Simulation summary

| formula | space group | case | theory | remark | result |
|---|---|---|---|---|---|
| Y3Ni6Ga2 | No. 229 | r2SCAN-relaxed structure | r2SCAN+SOC | - | ballistic conductance per unit area across the (001) plane 0.286 ×10¹⁵ S/m²; ballistic conductance per unit area across the (110) plane 0.291 ×10¹⁵ S/m²; ballistic conductance per unit area across the (111) plane 0.294 ×10¹⁵ S/m² |
| LuNi2Ge2 | No. 139 | - | LAK | not checked against measurements | ballistic conductance per unit area across the (001) plane 0.774 ×10¹⁵ S/m²; ballistic conductance per unit area across the (100) plane 0.645 ×10¹⁵ S/m²; ballistic conductance per unit area across the (110) plane 0.623 ×10¹⁵ S/m²; ballistic conductance per unit area across the (101) plane 0.687 ×10¹⁵ S/m²; ballistic conductance per unit area across the (111) plane 0.646 ×10¹⁵ S/m²; mean ballistic G/A, averaged over all planes 0.702 ×10¹⁵ S/m² |
| LaIr5 | P6/mmm | r2SCAN structure | r2SCAN | - | ballistic conductance per unit area across the (0001) plane 1.13 ×10¹⁵ S/m²; ballistic conductance per unit area across the (10-10) plane 0.823 ×10¹⁵ S/m²; ballistic conductance per unit area across the (11-20) plane 0.845 ×10¹⁵ S/m²; ballistic conductance per unit area across the (10-11) plane 1.07 ×10¹⁵ S/m² |
| CaPtIn | No. 62 | r2SCAN-optimized geometry with lattice parameters b < a < c | HSE06 | - | ballistic conductance per unit area across the (111) plane 0.513 ×10¹⁵ S/m² |
| YNiAl3 | Pnma | r2SCAN structure, axes b < a < c | LAK | - | ballistic conductance per unit area across the (001) plane 0.230 ×10¹⁵ S/m²; ballistic conductance per unit area across the (100) plane 0.278 ×10¹⁵ S/m²; ballistic conductance per unit area across the (010) plane 0.589 ×10¹⁵ S/m²; ballistic conductance per unit area across the (110) plane 0.542 ×10¹⁵ S/m²; ballistic conductance per unit area across the (101) plane 0.272 ×10¹⁵ S/m²; ballistic conductance per unit area across the (011) plane 0.559 ×10¹⁵ S/m² |
| La3V2N6 | No. 139 | r2SCAN-relaxed structure | r2SCAN+SOC | - | ballistic conductance per unit area across the (001) plane 0.0653 ×10¹⁵ S/m²; ballistic conductance per unit area across the (100) plane 0.284 ×10¹⁵ S/m²; ballistic conductance per unit area across the (110) plane 0.301 ×10¹⁵ S/m²; ballistic conductance per unit area across the (101) plane 0.279 ×10¹⁵ S/m²; ballistic conductance per unit area across the (111) plane 0.298 ×10¹⁵ S/m² |
| La2Ir3Ge5 | No. 72 | geometry optimized at the r²SCAN level, axis convention c < a < b | PBEsol | - | ballistic conductance per unit area across the (111) plane 0.243 ×10¹⁵ S/m² |
| CuS2 | No. 205 | r2SCAN-relaxed structure | PBEsol | - | ballistic conductance per unit area across the (001) plane 0.546 ×10¹⁵ S/m²; ballistic conductance per unit area across the (110) plane 0.579 ×10¹⁵ S/m²; ballistic conductance per unit area across the (111) plane 0.608 ×10¹⁵ S/m² |
| YIr3B2 | P6/mmm | r2SCAN structure | r2SCAN | - | ballistic conductance per unit area across the (0001) plane 0.661 ×10¹⁵ S/m²; ballistic conductance per unit area across the (10-10) plane 0.343 ×10¹⁵ S/m²; ballistic conductance per unit area across the (11-20) plane 0.345 ×10¹⁵ S/m²; ballistic conductance per unit area across the (10-11) plane 0.601 ×10¹⁵ S/m² |
| ZrIn2 | No. 141 | r2SCAN-relaxed structure | r2SCAN+SOC | - | ballistic conductance per unit area across the (001) plane 0.256 ×10¹⁵ S/m²; ballistic conductance per unit area across the (100) plane 0.322 ×10¹⁵ S/m²; ballistic conductance per unit area across the (110) plane 0.324 ×10¹⁵ S/m²; ballistic conductance per unit area across the (101) plane 0.320 ×10¹⁵ S/m²; ballistic conductance per unit area across the (111) plane 0.323 ×10¹⁵ S/m² |
| Heusler Ni2ZrGa | No. 225 | r2SCAN-relaxed structure | PBEsol | the lattice has imaginary phonons at 295 K in one or more functionals | ballistic conductance per unit area across the (001) plane 0.701 ×10¹⁵ S/m²; ballistic conductance per unit area across the (110) plane 0.751 ×10¹⁵ S/m²; ballistic conductance per unit area across the (111) plane 0.808 ×10¹⁵ S/m² |
| tetragonal PdO | P42/mmc | r2SCAN structure | r2SCAN+SOC | it has a gap, or nearly one, in some functional, so may be no metal | ballistic conductance per unit area across the (001) plane 0.0860 ×10¹⁵ S/m²; ballistic conductance per unit area across the (100) plane 0.109 ×10¹⁵ S/m²; ballistic conductance per unit area across the (110) plane 0.109 ×10¹⁵ S/m²; ballistic conductance per unit area across the (101) plane 0.106 ×10¹⁵ S/m²; ballistic conductance per unit area across the (111) plane 0.108 ×10¹⁵ S/m² |
| LaCuSi | No. 194 | r2SCAN-relaxed structure | r2SCAN+SOC | - | ballistic conductance per unit area across the (0001) plane 0.113 ×10¹⁵ S/m²; ballistic conductance per unit area across the (10-10) plane 0.217 ×10¹⁵ S/m²; ballistic conductance per unit area across the (11-20) plane 0.218 ×10¹⁵ S/m²; ballistic conductance per unit area across the (10-11) plane 0.208 ×10¹⁵ S/m² |
| CaRhIn | Pnma | r2SCAN structure, axes b < a < c | r2SCAN+SOC | - | ballistic conductance per unit area across the (111) plane 0.517 ×10¹⁵ S/m² |
| CoTe2 | P-3m1 | r2SCAN structure | r2SCAN | without dispersion, so weakly bound layers or chains may lie too far apart | ballistic conductance per unit area across the (0001) plane 0.330 ×10¹⁵ S/m²; ballistic conductance per unit area across the (10-10) plane 0.539 ×10¹⁵ S/m²; ballistic conductance per unit area across the (11-20) plane 0.545 ×10¹⁵ S/m²; ballistic conductance per unit area across the (10-11) plane 0.489 ×10¹⁵ S/m² |
| TiAl3-type HfGa3 | - | - | LAK | not checked against measurements | ballistic conductance per unit area across the (001) plane 0.462 ×10¹⁵ S/m²; ballistic conductance per unit area across the (100) plane 0.525 ×10¹⁵ S/m²; ballistic conductance per unit area across the (110) plane 0.481 ×10¹⁵ S/m²; ballistic conductance per unit area across the (101) plane 0.523 ×10¹⁵ S/m²; ballistic conductance per unit area across the (111) plane 0.484 ×10¹⁵ S/m²; mean ballistic G/A, averaged over all planes 0.498 ×10¹⁵ S/m² |
| SnNbS2 | P63/mmc | r2SCAN structure | PBEsol | - | ballistic conductance per unit area across the (0001) plane 0.101 ×10¹⁵ S/m²; ballistic conductance per unit area across the (10-10) plane 0.349 ×10¹⁵ S/m²; ballistic conductance per unit area across the (11-20) plane 0.330 ×10¹⁵ S/m²; ballistic conductance per unit area across the (10-11) plane 0.349 ×10¹⁵ S/m² |
| Pt2Ga | No. 51 | r²SCAN geometry, b < c < a setting | HSE06 | - | ballistic conductance per unit area across the (001) plane 0.0950 ×10¹⁵ S/m²; ballistic conductance per unit area across the (100) plane 0.129 ×10¹⁵ S/m²; ballistic conductance per unit area across the (010) plane 0.150 ×10¹⁵ S/m²; ballistic conductance per unit area across the (110) plane 0.152 ×10¹⁵ S/m²; ballistic conductance per unit area across the (101) plane 0.101 ×10¹⁵ S/m²; ballistic conductance per unit area across the (011) plane 0.141 ×10¹⁵ S/m² |
| SrIr2B2 | Fddd | r2SCAN structure, axes a < b < c | HSE06 | - | ballistic conductance per unit area across the (001) plane 0.0839 ×10¹⁵ S/m²; ballistic conductance per unit area across the (100) plane 0.136 ×10¹⁵ S/m²; ballistic conductance per unit area across the (010) plane 0.171 ×10¹⁵ S/m²; ballistic conductance per unit area across the (110) plane 0.149 ×10¹⁵ S/m²; ballistic conductance per unit area across the (101) plane 0.136 ×10¹⁵ S/m²; ballistic conductance per unit area across the (011) plane 0.149 ×10¹⁵ S/m² |
| cubic Laves phase Al2La | Fd-3m | - | r2SCAN+SOC | not checked against measurements | ballistic conductance per unit area across the (001) plane 0.452 ×10¹⁵ S/m²; ballistic conductance per unit area across the (110) plane 0.445 ×10¹⁵ S/m²; ballistic conductance per unit area across the (111) plane 0.451 ×10¹⁵ S/m²; mean ballistic G/A, averaged over all planes 0.451 ×10¹⁵ S/m² |
| TaNiP2 | No. 62 | r2SCAN-optimized geometry with lattice parameters b < a < c | r2SCAN+SOC | - | ballistic conductance per unit area across the (001) plane 0.216 ×10¹⁵ S/m²; ballistic conductance per unit area across the (100) plane 0.307 ×10¹⁵ S/m²; ballistic conductance per unit area across the (010) plane 0.287 ×10¹⁵ S/m²; ballistic conductance per unit area across the (110) plane 0.296 ×10¹⁵ S/m²; ballistic conductance per unit area across the (101) plane 0.303 ×10¹⁵ S/m²; ballistic conductance per unit area across the (011) plane 0.284 ×10¹⁵ S/m² |
| W2OsB2 | No. 58 | geometry optimized at the r²SCAN level, axis convention c < a < b | PBEsol | - | ballistic conductance per unit area across the (111) plane 0.615 ×10¹⁵ S/m² |
| B2 RuAl | No. 221 | - | r2SCAN (VASP) | not checked against measurements | ballistic conductance per unit area across the (001) plane 1.27 ×10¹⁵ S/m²; ballistic conductance per unit area across the (110) plane 1.35 ×10¹⁵ S/m²; ballistic conductance per unit area across the (111) plane 1.37 ×10¹⁵ S/m²; mean ballistic G/A, averaged over all planes 1.35 ×10¹⁵ S/m² |
| hcp Ca | - | r2SCAN-relaxed structure | r2SCAN | - | ballistic conductance per unit area across the (0001) plane 0.488 ×10¹⁵ S/m²; ballistic conductance per unit area across the (10-10) plane 0.424 ×10¹⁵ S/m²; ballistic conductance per unit area across the (11-20) plane 0.429 ×10¹⁵ S/m²; ballistic conductance per unit area across the (10-11) plane 0.455 ×10¹⁵ S/m² |